{"formula": "Ag3 As1 Ca3 Sb2", "sg": "No. 189", "xc": "PET-OMat-S (machine-learned potential)", "bulk modulus [GPa]": 49}
{"formula": "Ba1 Ge2 Mg2 Zn2", "sg": "No. 166", "xc": "PET-OMat-S (machine-learned potential)", "bulk modulus [GPa]": 40}
{"formula": "As1 Au1 Bi2", "sg": "No. 160", "xc": "GGA-PBEsol", "bulk modulus [GPa]": 72}
{"formula": "Ag1 Ba2 O4", "sg": "No. 139", "xc": "GGA-PBEsol", "bulk modulus [GPa]": 103}
{"formula": "La1 Mg1 Pd1 Si2", "sg": "No. 119", "xc": "PET-MAD-S 1.6 (machine-learned potential)", "bulk modulus [GPa]": 82}
{"formula": "Al1 Mn5 Nb4", "sg": "No. 123", "xc": "GGA-PBEsol", "bulk modulus [GPa]": 220}
{"formula": "Ge2 Pt1 Ta2", "sg": "No. 12", "xc": "r²SCAN", "bulk modulus [GPa]": 186}
{"formula": "Cs2RbKCd4P4", "sg": "C2/m", "xc": "PET-OMat-S (machine-learned potential)", "bulk modulus [GPa]": 26}
{"formula": "CdHg4Se2Te3", "sg": "I-4m2", "xc": "Stillinger-Weber (force field)", "bulk modulus [GPa]": 46}
{"formula": "Ca1 Pb1 Se4 Sr2", "sg": "No. 10", "xc": "r²SCAN", "bulk modulus [GPa]": 48}
{"formula": "Cu3 La3 Ni1", "sg": "No. 12", "xc": "GGA-PBEsol", "bulk modulus [GPa]": 60}
{"formula": "Co1 Ni3 Pt4", "sg": "No. 1", "xc": "EAM (force field)", "bulk modulus [GPa]": 218}
{"formula": "Ag2 Au3 In1", "sg": "No. 187", "xc": "SevenNet-l3i5 (machine-learned potential)", "bulk modulus [GPa]": 93}
{"formula": "Ba1 Cu2 Ga5", "sg": "No. 71", "xc": "GGA-PBEsol", "bulk modulus [GPa]": 69}
{"formula": "Al1 C1 N1 Si1", "sg": "No. 156", "xc": "MACE-MPA-0+D3(BJ) (machine-learned potential)", "bulk modulus [GPa]": 216}
{"formula": "C5 Si2 Sn1", "sg": "No. 82", "xc": "GGA-PBEsol", "bulk modulus [GPa]": 224}
{"formula": "Ni2 Pd2 Pt1 Zr1", "sg": "No. 44", "xc": "HSE", "bulk modulus [GPa]": 203}
{"formula": "Ag1 As2 Na1 Ra1", "sg": "No. 22", "xc": "GGA-PBEsol", "bulk modulus [GPa]": 47}
{"formula": "Bi4 Pd1 Rh1", "sg": "No. 123", "xc": "GGA-PBEsol", "bulk modulus [GPa]": 93}
{"formula": "Al1 Cu5 Pt4", "sg": "No. 2", "xc": "GGA-PBEsol", "bulk modulus [GPa]": 211}
{"formula": "Al1 In1 Mg6 Sr1", "sg": "No. 99", "xc": "r²SCAN", "bulk modulus [GPa]": 40}
{"formula": "Pd8 Ta1", "sg": "No. 139", "xc": "PET-MAD-S 1.6 (machine-learned potential)", "bulk modulus [GPa]": 168}
{"formula": "Ga2 In2 Se3 Te1", "sg": "No. 6", "xc": "PET-OMAD-S+D3(BJ) (machine-learned potential)", "bulk modulus [GPa]": 36}
{"formula": "ZrTaCo3Ni", "sg": "R3m", "xc": "EAM (force field)", "bulk modulus [GPa]": 170}